Simulation summary

With DFT-LDA, we obtain for HfMoN2 (P-3m1) a Fermi-surface average of vF of 3.928 10⁵ m/s.

Calculations on hcp iridium ((0001) biaxial strain, ε = -1%) with LAK (remark: doubtful) yield a Fermi-surface average of vF of 5.524 10⁵ m/s.

Calculations on NiSe (P42/mmc) with GGA-PBEsol yield a Fermi-surface average of vF of 2.039 10⁵ m/s.

With PBE+D3, we obtain for LuIn3 (Pm-3m, #221) ((001) biaxial strain, ε = -3.6%) (remark: doubtful) a Fermi-surface average of vF of 6.848 10⁵ m/s.

With PBE+SOC, we obtain for beta-cobalt aluminide (remark: doubtful) a Fermi-surface average of vF of 3.030 10⁵ m/s.

With GGA-PBE, we obtain for TaTiCN (P3m1, #156) (remark: doubtful) a Fermi-surface average of vF of 3.675 10⁵ m/s.

Calculations on ThAu (Cmcm, #63) ((001) biaxial strain, ε = +3%) with r²SCAN (remark: doubtful) yield a Fermi-surface average of vF of 3.514 10⁵ m/s.

With GGA-PBEsol, we obtain for α-Ti (P63/mmc) (remark: doubtful) a Fermi-surface average of vF of 2.604 10⁵ m/s.

Calculations on MgSnSb2 (R3m, #160) with LDA+SOC yield a Fermi-surface average of vF of 3.624 10⁵ m/s.

Calculations on L12 Ni3Fe (Pm-3m) (+2% biaxial strain in the (001) plane) with LAK (remark: doubtful) yield a Fermi-surface average of vF of 3.954 10⁵ m/s.

With GGA-PBEsol, we obtain for CoAg3 (Pmm2, #25) (uniaxial strain ∥ [100]: +1.5%) (remark: doubtful) a Fermi-surface average of vF of 2.513 10⁵ m/s.

Calculations on Mo3Te (Fm-3m) with r²SCAN (remark: doubtful) yield a Fermi-surface average of vF of 2.753 10⁵ m/s.